We ran RPBE ΔSCF on r²SCAN+rVV10 geometries on a C atom (bonded to H and 2 C; one of 2 alike) of intact adsorbed pyrrole on adsorbate-free cubic-phase TaN(100) with structural distortion (surface coverage 0.65 nm⁻²) (remark: not checked against measurements; the thin slab distorts; the surface is metastable, as it has a lower form; the slab is probably too thin, so it may be 0.4 eV off) and found that its core-level C 1s binding-energy shift (relative to C bonded to H and 2 C in gaseous pyrrole, after adding the adsorbate-free surface's work function) is -2.05 eV. When an H atom (neighbours In at 1.70 Å (which has 5 O); nearest O at 2.17 and 2.64 Å) at interstitial H (charge -1; as H on metal; nearest metals In at 1.7 Å, Ga at 2.5 Å, Ga at 3.1 Å, Ga at 3.1 Å and In at 3.2 Å) in amorphous indium gallium zinc oxide with an atomic ratio of In:Ga:Zn = 1:2:1 is calculated with DFT-r2SCAN (remark: such values missed their lab check, which had only other elements; a learned potential made the glass; usually not the lowest form at this charge), the nuclear quadrupole coupling constant C_Q of ²H is 0.066 MHz and the EFG asymmetry parameter η is 0.08. When the gas-phase dissociation W(vtms)(CO)4 → W(vtms)(CO)3 + CO (vtms: vinyltrimethylsilane) is calculated with ωB97M-V//ωB97X-D3(BJ) (remark: not checked against measurements), the bond dissociation energy D_0 is 1.45 eV. When the reaction Ni(CH3)Cl* + H* → NiCl* + CH4* on Al-terminated NiAl(100) is calculated with r²SCAN+rVV10//rev-vdW-DF2 (remark: this method puts whole depositions too far uphill), the energy of reaction with all species adsorbed separately is 0.72 eV. We ran harmonic transition-state theory on optB88-vdW//rev-vdW-DF2 on the reaction SiH3N(CH3)2* → N(CH3)2* + SiH3* on Ni/Si-terminated NiSi(111) precovered with 1.3 iPr-amd per nm² (1.54 nm² cell, iPr-amd: N,N'-diisopropylacetamidinate) (remark: the same calculation in rev-vdW-DF2 missed its lab check on clean surfaces' barriers; an adsorbed state may be short-lived; only an estimate, as no saddle converged; may be too fast, as any rise to the separated fragments isn't counted) and found that its log10 of the forward rate constant in s⁻¹ at 200 °C is 11.1, its log10 of the forward rate constant in s⁻¹ at 300 °C is 11.4 and its log10 of the forward rate constant in s⁻¹ at 400 °C is 11.7. When a W vacancy (V_W) close to the interface between amorphous Al2O3 and the underlying monolayer WSe2 (3.2 Å deep in single-layer WSe2 (interface 2), Se-coordinated site, CN = 6) is calculated with HSE06+D3(BJ) (remark: one site in one model; includes a wider rearrangement of the stack; the carrier is trapped on other atoms nearby; not converged with the cell's size; a broken-symmetry spin state; this method missed its lab check), the U_eff (q = -2) is -0.05 eV and the U_eff (q = -3) is 0.96 eV. We ran HSE06 ΔSCF on HSE06+D3(BJ) geometries on a Hf atom (bonded to 6 O at 2.04 to 2.29 Å; 3.4 Å from the defect's centre; 5.1 Å into the amorphous HfO2 from the interface) at interstitial H (charge +1; 6.7 Å into the amorphous HfO2 from the interface) in a stack of amorphous HfO2 film on a monolayer of WSe2 (remark: atoms' shifts narrowly missed their lab check; one small model of the interface; includes a wider rearrangement of the stack; the frozen core made Hf's shifts 21% too large in test molecules) and found that its EB − ⟨EB⟩ for Hf 4f (average taken inside the amorphous HfO2 without the defect) is 0.60 eV. We ran RPBE//r²SCAN+rVV10 on the removal of one surface atom as GeF4(g) on Ge(100) 2×1 with both atoms of every dimer bearing one Cl, and F in place of 4.7 Cl per nm² (1.28 nm² supercell) (remark: not checked against measurements; an upper bound) and found that its removal energy at the easiest site found, with any ligands taken from the surface is 2.12 eV. When the complex formed by a Zr substitutional on Y and a native O interstitial in cubic Y2O3 (Ia-3) (charge state +1, at the Y site coordinated by 6 O at 2.25–2.33 Å) is calculated with DFT-r2SCAN, the O Bader charge (one atom, 3.1 Å from the defect center) is -1.43 e, the Y Bader charge (one atom, 3.3 Å from the defect center) is 2.21 e, the O Bader charge (one atom, 3.5 Å from the defect center) is -1.45 e, the Y Bader charge (one atom, 3.7 Å from the defect center) is 2.20 e, the O Bader charge (one atom, 3.8 Å from the defect center) is -1.46 e and the O Bader charge (one atom, 3.9 Å from the defect center) is -1.46 e. We ran DFT-HSE06 on oxygen vacancy (V_O) in the vicinity of the HfO2/GaAs(110) interface (depth 0.0 Å into GaAs from interface 1 (top GaAs(110)/HfO2 interface), bonded to 1 Ga and 1 Hf) (remark: one site in one model; this method missed its lab check) and found that its defect transition level (0/-2) above EV of GaAs is 1.24 eV, its trap depth below the GaAs conduction band edge, 0/-2 transition is 0.01 eV, its E(0/-2) − EV, with EV of amorphous HfO2 is 4.73 eV and its CTL (0/-2) depth below the a-HfO2 CBM is 0.82 eV. We ran rev-vdW-DF2//r²SCAN+rVV10 on the reaction SiH2Br2(g) → SiH2Br* + Br* (dissociative adsorption) at two neighbouring rebonded atoms at a step's foot (bare Si and bare Si) on Si(001)-(2×1) with SB steps having rebonded edges and H passivation away from the reaction site (4.73 nm² supercell) (remark: not checked against measurements) and found that its energy of adsorption before reaction, with negative values for bound states is -0.62 eV and its reaction energy relative to the separated reactants is -2.71 eV. When an adsorbed Zn monomer on the clean (001) surface of beta-Mo2N (no reaction with the surface) is calculated with r²SCAN+rVV10 (remark: this method missed its lab check; the slab's magnetism may be an artefact), the adatom binding energy Eb, free-atom reference (positive = bound) is 1.80 eV.